DFT results

1. CH3NH(a) → CH2NH(a) + H(a) on the Ru(10-11) facet: harmonic transition-state theory on rev-vdW-DF2 (remark: this method missed its lab check on barriers) log10 of the forward rate constant in s⁻¹ at 200 °C 8.5, log10 of the forward rate constant in s⁻¹ at 300 °C 9.2, log10 of the forward rate constant in s⁻¹ at 400 °C 9.8, log10 of the reverse reaction rate per site in s⁻¹ at unit coverages and 300 °C 3.6
2. the first transition state in the aqueous cleavage of the Ga-N bond of Ga(OH)2(H2O)-NHGa(OH)2(H2O) (a cluster model of GaN) by HF, 3 further explicit waters, etchant at 1 mol/L, a path on which the metal first binds the new group; at this point: Ga-F forms and H transfer: ωB97M-V/SMD//B3LYP-D4 Ga(central)–N(leaving) Wiberg index 0.54, intrinsic atomic orbital (IAO) charge on the Ga center 1.35 e, leaving-nitrogen IAO charge -0.95 e, bond order (Wiberg) of the nascent Ga–F bond 0.09
3. shorted capacitor of monoclinic (P21/c) Hf0.5Zr0.5O2 (001) between Si-ended CoSi2(001) electrodes, 8 cation planes thick, ordered alloy, clamped to the polar phase's lattice, twofold axis a along the polar phase's long axis, fluorite-type CoSi2 strained to fit the film, abrupt single-domain model, at the wider of its two interfaces: r²SCAN+rVV10 (remark: not checked against measurements; the electrode is strained by up to 5.1%) interfacial Zr–Si contact density (Zr in the film, Si in the electrode) 11.4 per nm², smallest interatomic separation between film-side Zr and electrode-side Si 3.05 angstrom, mean interfacial bond length between film Zr and electrode Si 3.19 angstrom
4. Li/Si co-substituted wurtzite AlN with cation-site fractions of 8.33% Li and 16.7% Si, stress-free, one quasi-random Al36Si8Li4N48 cell: HSE06 √(C_33^D/ρ) 11.00 km s⁻¹
5. Ge, Al(Ge), in its lowest form at each charge: HSE06 charge-state -1 relaxation volume, Fermi level pinned to the valence band edge 2.7 Å³, ΔV_rel (q = -1, E_F = E_C) -5.4 Å³, slope of defect formation energy vs. (001) biaxial tensile strain, charge state -1, Fermi level at VBM -16 meV/%, ∂E_form/∂ε for [110] uniaxial loading with free lateral relaxation, tensile strain positive, charge -1, Fermi energy at the VBM -8 meV/%
6. the reaction SiH4* → SiH3* + H* on Mo(110) precovered with 3.6 Br per nm², 1.12 nm² cell: harmonic transition-state theory on RPBE//rev-vdW-DF2 (remark: an adsorbed state may be short-lived; it may split as it lands) log10 of the forward rate constant in s⁻¹ at 200 °C 12.3, log10 of the forward rate constant in s⁻¹ at 300 °C 12.4, log10 of the forward rate constant in s⁻¹ at 400 °C 12.4
7. C2H5 on Ni/Si-terminated NiSi(111): r²SCAN+rVV10//rev-vdW-DF2 (remark: the same calculation in rev-vdW-DF2 missed its lab check) E_f (vs. CH4(g), H2(g)) 0.15 eV
8. polar orthorhombic (Pca21) HfO2 with Ce on 12.5% of the cation sites, with the dopants filling adjacent cation planes in turn, normal to the polar phase's b axis, stress-free, Hf28Ce4O64 cell, single domain, axis 1 the long one and 3 along the polarization as counted from fluorite: PBEsol (remark: not checked against measurements) elastic stiffness constant C44 82 GPa, elastic stiffness constant C55 82 GPa, elastic stiffness constant C66 115 GPa
9. GaEt3 adsorbed on amorphous SiO2 with 4.1 Si-CH3 per nm², coverage 0.69 per nm², intact: r²SCAN+rVV10 (remark: one small patch, and a learned potential made the glass) surface preparation energy (distortion to the adsorption geometry) 0.03 eV, distortion energy of the adsorbate, E_dist,ads 0.13 eV, interaction term of the adsorption energy, with adsorbate and surface in their deformed geometries -0.90 eV, E_c^nl contribution to E_ads -0.44 eV
10. gas-phase reaction SiH2(NHtBu)2 + HF → SiH2F(NHtBu) + tBuNH2: transition-state theory on PBE0-D3(BJ) (remark: not checked against measurements; the barrier from the reactants' complex may be much higher) log10 k_eff (s⁻¹) per molecule at 100 Pa co-reactant pressure and 200 °C 2.3, log10 k_eff (s⁻¹) per molecule at 100 Pa co-reactant pressure and 300 °C 2.2, log10 k_eff (s⁻¹) per molecule at 100 Pa co-reactant pressure and 400 °C 2.2
11. first transition state in the aqueous cleavage of the Si-Si bond of SiH(GeH3)(SiH3)-SiH3 (a cluster model of SiGe) by OH⁻, 3 further explicit waters, etchant at 1 mol/L, associative path; at this point: Si-O forms: B3LYP-D4/C-PCM Si–Si distance to the leaving group 2.335 angstrom, imaginary frequency magnitude 105 1/cm, length of the forming Si–O bond 2.382 angstrom, bond angle between the attacking and departing groups 81 degrees
12. zincblende SiGe, Sb(Si)-H(i) pair, an ordered alloy, net spin 0 μB at charge +2 and 1 μB at charge +1, in a metastable form at charge +1: HSE06 (remark: one charge is never the lowest (negative U); the pair isn't bound at some charges; from an extrapolated curve; such barriers missed their lab check, and real ones can be far lower) classical electron trapping barrier from configuration-coordinate potential energy curves, defect charge +2 before capture 0.71 eV
13. β-Si3N4 in P63/m, Si on N's site next to a vacancy of N, charge -2, on the N site with 3 Si at 1.73 to 1.74 Å: r2SCAN QTAIM charge of a single N atom 2.8 Å away from the defect centre -2.31 e, QTAIM charge of a single N atom 2.9 Å away from the defect centre -2.34 e, QTAIM charge of a single Si atom 3.0 Å away from the defect centre 2.06 e, N Bader charge (mean of 3 atoms, 3.3 Å from defect centre) -2.31 e, QTAIM charge of a single N atom 3.6 Å away from the defect centre -2.32 e, QTAIM charge of a single N atom 3.7 Å away from the defect centre -2.31 e
14. pristine (100) facet of Cu, ordered monolayer of the phosphonic acid C18H39O3P (R-PO(OH)2 → RPO3H* + ½ H2, R = octadecyl), 4.51 molecules per nm², 2 per cell: rev-vdW-DF2 (remark: this kind of calculation missed its lab check; such tilts were far too large) average inclination of the tails to the substrate normal 39 degrees
15. gaseous Zr(NMe2)(OH)3, name: (dimethylamido)trihydroxozirconium: ωB97X-D3(BJ) distance between the zirconium and nitrogen atoms 2.030 angstrom, Zr–O interatomic distance (central atom to ligand) 1.950 angstrom, narrowest N–Zr–O angle 107 degrees, maximum N-Zr-O angle 110 degrees, O-Zr-O bond angle (min.) 109 degrees, largest oxygen–zirconium–oxygen bond angle 115 degrees
16. bare (001) face of TiSi2 in the C54 structure (Strukturbericht notation), reaction Ru(acac)2(CO)2 → Ru(acac)(CO)2* + acac* (with further changes of bonds; Ru(acac)2(CO)2 = bis(acetylacetonato)dicarbonylruthenium), 1.57 nm² cell, gas at 10 Pa: transition-state theory on r²SCAN+rVV10 (remark: this method missed its lab check on sticking probabilities; a higher saddle may lie on the way; a lower, reacted state exists; crowded by its periodic images; includes a rearrangement of the surface; other bonds change too; the adsorbed molecule has a nearly broken bond; the slab has a lower form) Arrhenius activation energy referenced to the adsorbed state at 250 °C 1.27 eV, log10 of the pre-exponential factor for the reaction from the adsorbed state in s⁻¹ at 250 °C 14.9, log10(k/s⁻¹) from the adsorbed state at 250 °C 2.7, log10 of the forward turnover frequency in s⁻¹ at 250 °C, neglecting the reverse reaction 2.7